First-principles data

At the HISS level, a Ge dangling bond (backed by three O) near the interface of GeO2 on Ge(001) (3.7 Å into the amorphous GeO2 from interface 2, total charge +1, reaction: Ge-H + H on an anion → bare Ge + H2) (remark: one path at one site in one model; not checked against measurements) shows an initial-state energy EIS referenced to an isolated neutral DB, H2(g) and a hole at the germanium valence band edge of -1.47 eV, an energy of the transition state with respect to a lone neutral dangling bond, a free H2 molecule and a hole at the Ge VBM of 0.09 eV and an energy of the reaction end point, taking the isolated charge-neutral dangling bond plus H2(g) plus a hole at the germanium VBM as zero of 0.06 eV.